Simulation summary

crystal; system; functional; remark; enthalpy at 298 K relative to the separated reactants [kJ/mol]
exit-channel complex of the gas-phase InCl₃ + AlI₃ → InCl₂I + AlClI₂ ligand exchange; singlet; ωB97M-V//ωB97X-D3(BJ); not checked against measurements; -172.4
prereaction complex for the ligand exchange AlF₃(g) + Zn(C₂H₅)₂(g) → Al(C₂H₅)F₂(g) + Zn(C₂H₅)F(g); singlet; PBE0-D3(BJ)//ωB97X-D3(BJ); not checked against measurements; -53.6
product-side complex in the gas-phase protolytic ligand exchange CoCl₂ + HI → CoClI + HCl; quartet; PBE0-D3(BJ)//ωB97X-D3(BJ); not checked against measurements; -53.9
reactant complex of the gas-phase reaction Mo(MeCp)(CO)(NO) + SiH3OH → MoH(OSiH3)(MeCp)(CO)(NO); "singlet; second reactant: a molecular model of a lone silanol, in its smallest model; surface modeled: silica"; PW6B95-D3(BJ)//ωB97X-D3(BJ); not checked against measurements; -154.0
the product complex of the gas-phase reaction MoOF4 + Si(NH2)3 → MoF4 + Si(O)(NH2)3; "doublet; second reactant: a molecular model of a K centre, which is a threefold Si with an unpaired electron; surface modeled: silicon nitride"; PW6B95-D3(BJ)//ωB97X-D3(BJ); not checked against measurements; -338.0
reactant complex of the gas-phase oxidative addition Ru(cymene) + SiH2Cl2 → RuH(SiHCl2)(cymene); "triplet; cymene: p-cymene"; PW6B95-D3(BJ)//ωB97X-D3(BJ) (ωB97X-V for some structures); not checked against measurements; -22.1
reactant complex of the gas-phase abstraction Cu(iPr-amd) + H → Cu(CH3CH(CH2)NC(CH3)NCH(CH3)CH3) + H2; "doublet; iPr-amd: N,N'-diisopropylacetamidinate"; r²SCAN-D4//ωB97X-D3(BJ); not checked against measurements; -227.6
exit-channel complex of the gas-phase WBr₅ + Si₂H₆ → WHBr₄ + SiH₃SiH₂Br ligand exchange; doublet; PW6B95-D3(BJ)//ωB97X-D3(BJ); "not checked against measurements; strong spin-orbit coupling is left out"; -32.7
pre-reaction complex of the gas-phase reaction MoO₂Br₂ + Si(NH₂)₃ → MoO₂Br + SiBr(NH₂)₃; "doublet; second reactant: a molecular model of a K centre, which is a threefold Si with an unpaired electron; surface modeled: silicon nitride"; PW6B95-D3(BJ)//ωB97X-D3(BJ); not checked against measurements; -97.0
pre-reaction complex of the gas-phase protolysis CuI + HCOOH → Cu(HCOO) + HI; singlet; PBE0-D3(BJ)//ωB97X-D3(BJ); not checked against measurements; -110.8
exit-channel complex of the gas-phase VOCl₃ + BH₃ → VH(O)Cl₂ + BH₂Cl ligand exchange; singlet; PW6B95-D3(BJ)//ωB97X-D3(BJ); not checked against measurements; -66.9
intermediate species in the gas-phase formation of SiH₃SiCl₃ from SiHCl₃ and SiH₂ via insertion; singlet, with both the old and the new bonds; r²SCAN-D4//ωB97X-D3(BJ); not checked against measurements; -101.6
the product complex of the gas-phase ligand exchange WF6 + BH3 → WHF5 + BH2F; singlet; r²SCAN-D4//ωB97X-D3(BJ); not checked against measurements; -41.0
intermediate of the gas-phase ligand exchange Ni(CH2CHCH2)Cp + Al(CH3)2Cl → NiCpCl + Al(CH2CHCH2)(CH3)2; singlet, with both the old and the new bonds; PW6B95-D3(BJ)//ωB97X-D3(BJ); "not checked against measurements; spin-contaminated"; -36.6
the product complex of the gas-phase silylation Pt(CH2CHCH2)2 + Si2H6 → Pt(CH2CHCH2)(SiH3) + SiH3CH2CHCH2; singlet; r²SCAN-D4//ωB97X-D3(BJ); not checked against measurements; -107.5
reactant complex of the gas-phase ligand exchange WH2Cp2 + Al(CH3)3 → WH2(CH3)Cp + Al(CH3)2Cp; singlet; PW6B95-D3(BJ)//ωB97X-D3(BJ); not checked against measurements; -77.8